DFT-r2SCAN gives the (11-20) surface of 15R-ZnS [R3m] (3.8 Å film) a conduction band minimum below the vacuum level of 2.9 eV. Measurements on ZnS (phase not stated) find an electron affinity of 3.9 eV (300 K). HSE06@PBE gives the (010) surface of Ge5Si [Imm2] (12.1 Å film, hydrogen-capped) a conduction band minimum below the vacuum level of 3.5 eV.